According to PBEsol, neutral vanadium on the Ti site in TiTaV2O6 (space group R3, No. 146) (40-atom host supercell) has an electronic DOS in a window of about ±0.4 eV centered on the Fermi energy of 0.476 states/eV per atom, a spin polarization around the Fermi energy of 33.40 %, a net spin magnetic moment per cell of 15.2 μ_B and a largest local spin magnetic moment μ_spin of 1.398 μ_B.
At the r2SCAN+rVV10 level, the (1 1 0) surface of Zr3Fe2Cu (space group P4/mmm, No. 123) (8.8 Å thick film) shows a calculated electronic band gap of 0.00 eV.
At the HSE06 level, Ga-site Cd (Cd_Ga) in BaZn3Ga4 (space group P4/mmm, No. 123) (1/16 substitution) (remark: doubtful: it includes the strain energy of another functional's geometry) shows a substitutional energy of 0.34 eV.
At the r2SCAN+D3(BJ) level, the (0 1 0) surface of Ag2CdSiSeTe3 (space group Cm, No. 8) (4.4 Å thick film) shows a VBM depth below vacuum of 5.38 eV.
According to GAM, MgScPd4Sn2 (space group R-3m, No. 166) has an electronic DOS in a window of about ±0.4 eV centered on the Fermi energy of 0.444 states/eV per atom.
At the HSE06 level, Hf3NbAl2 (space group P-3m1, No. 164) shows an electronic DOS in a window of about ±0.2 eV centered on the Fermi energy of 0.720 states/eV per atom.
According to optB88-vdW, PtAu2 (space group I4/mmm) has an electronic DOS in a window of about ±0.4 eV centered on the Fermi energy of 0.482 states/eV per atom.
At the r2SCAN level, the (0 1 0) surface of Zr2N2O (space group C2/m, No. 12) (8.5 Å thick film) shows a conduction band minimum below the vacuum level of 2.94 eV.